Simulation summary

According to MACE-MPA-0 (machine-learned potential), Nb2Sb3Ta in #44 (under 3 GPa pressure) (remark: without LO-TO splitting) has a highest optical phonon frequency at Γ of 225 cm⁻¹.